DFT results

Crystal; Symmetry; System; Theory; Remark; Result; experimental value
AgBS2; C2/c; -; r²SCAN+rVV10; -; hole effective mass mh* harmonically averaged over directions 0.790 mₑ; -
CsKLiBi; R3m; -; SCAN+rVV10; -; calculated lowest direct bandgap 0.265 eV; -
Ba2MgS2Cl2; I4/mmm; -; TPSSh; -; calculated band gap Eg 3.33 eV; -
Cr3Si-type V3Pt; -; under biaxial strain of +1.6% in the (001) plane; PBEsol; -; lowest ω_opt(Γ) (< 0 if imaginary) 86.40 cm^-1; -
K2ScInCl6; R-3; -; LDA; doubtful; electron effective mass 1.40 mₑ; -
Zn2SeS; R3m; -; HSE06; doubtful: the cell may not be fully relaxed; ΔHf -0.47 eV per atom; -
HgZn3S2Se2; Pm; [100] axis strained uniaxially by +1%; Stillinger-Weber (force field); -; "strain energy Es 0.668 meV/atom; uniaxial stress (+ tensile, − compressive) 0.963 GPa"; -
zinc cadmium selenide ZnCd2Se3; P3m1; -; PBEsol; without LO-TO splitting; highest Γ-point phonon frequency 229 cm^-1; -
potassium rhodium sulfide KRhS2; P-3m1; -; HSE06; -; ΔHf -0.97 eV per atom; -
W-Ti-Pd compound WTiPd4; P4/mmm; -; r²SCAN; -; "DOS within ~0.2 eV of EF 0.812 states/eV per atom; free-carrier plasma energy averaged over all directions 5.329 eV; bare in-plane plasma frequency ωp,ab 6.054 eV; intraband plasma frequency ωp (E ∥ c) 3.448 eV; orientationally averaged ρλ figure of merit 8.701 10⁻¹⁶ Ω m²; ρλ perpendicular to the c-axis 6.804 10⁻¹⁶ Ω m²"; -
Ni2PbO4; Fd-3m; -; r²SCAN; -; net magnetization 0.57 Bohr magnetons per atom; -
SnPb2O4; P1; +4.5% biaxial strain in the (001) plane; r²SCAN+rVV10; -; cell volume per atom 18.4 Å^3/atom; -
B2 ScRh; -; -; optB88-vdW; -; calculated band gap Eg 0.00 eV; band gap 0 eV (CsCl type, a metal, no gap)
Hf-Zr-Mo-Ir compound HfZrMoIr; P4mm; -; PBEsol; -; "DOS within ~0.2 eV of EF 0.837 states/eV per atom; Fermi velocity averaged over the Fermi surface 3.261 10⁵ m/s; C11 216.2 GPa; C12 220.6 GPa; C13 141.4 GPa; C33 303.3 GPa"; -
barium strontium calcium antimonide Ba2SrCaSb2; P-4m2; -; PBEsol; -; ΔHf -0.84 eV per atom; -
2H-BaNiO3; P63/mmc; [0001] axis strained by -3%, remaining dimensions unchanged; HSE06; -; calculated band gap Eg 3.31 eV; -
CaMgZnAl; F-43m; at 4.5 GPa; HSE06; without LO-TO splitting; highest Γ-point phonon frequency 285 cm^-1; -
CoAuCu; P3m1; +3% biaxial strain in the (11-20) plane; r²SCAN; -; net magnetization 0.65 Bohr magnetons per atom; -
scandium nickel antimonide Sc2NiSb; Amm2; -; PET-OMat-S (machine-learned potential); -; "shear modulus (VRH average) 43.90 GPa; Hill-averaged Young's modulus 112.9 GPa; Poisson's ratio (Voigt–Reuss–Hill average) 0.286; vL (polycrystal) 5.144 km/s; vt (polycrystal) 2.815 km/s; Debye temperature from elastic constants 342.8 K"; -
cubic AlN; F-43m; [110] axis strained uniaxially by -2%; GW (G₀W₀@HSE06); -; calculated band gap Eg 5.21 eV; unstrained AlN (zincblende, F-43m): band gap 5.34 eV
zinc gallium oxide Zn2Ga2O5; R3m; (10-10) in-plane biaxial strain of +3%, no out-of-plane cell relaxation; MACE-MPA-0 (machine-learned potential); -; "strain energy Es 19.85 meV/atom; average in-plane stress (tensile positive) 8.619 GPa"; -
magnesium lutetium oxide MgLu3O; Pm-3m; -; PBEsol; -; incompressibility 82 GPa; -
Hf-Zr-Ti-Sn compound Hf4ZrTiSn2; I4/mmm; -; PET-OMat-S (machine-learned potential); -; "C44 63.15 GPa; maximum zone-centre phonon frequency ω_max of the modelled cell 180.8 cm^-1; energy of mixing ΔE_mix (reference states: Zr5TiSn2 and Hf5TiSn2, both in space group I4/mmm) 4.027 meV/atom; Poisson's ratio (Voigt–Reuss–Hill average) 0.362; vL (polycrystal) 3.700 km/s; vt (polycrystal) 1.718 km/s"; -
KLi2Sb; R-3m; -; PBEsol; -; electron effective mass 0.19 mₑ; -